Computed values

amorphous InGaZnO4 with a low mass density of 4.75 g cm⁻³, H atom (of a hydroxyl; nearest O at 0.962 and 3.14 Å; its O has Ga at 1.98 Å (which has 4 O), In at 2.32 Å (5 O)) at interstitial H (charge -1; as a hydroxyl; nearest metals Ga at 2.6 Å, In at 2.9 Å, In at 3.0 Å, Ga at 3.8 Å and Zn at 3.8 Å)
functional: HSE06 on r2SCAN geometries
remark: such values missed their lab check, which had only other elements; a learned potential made the glass; metals trap two of the electrons, and in HSE06 such forms are almost never as stable as charge +1
²H quadrupole coupling constant C_Q: 0.321 MHz
electric field gradient asymmetry parameter: 0.02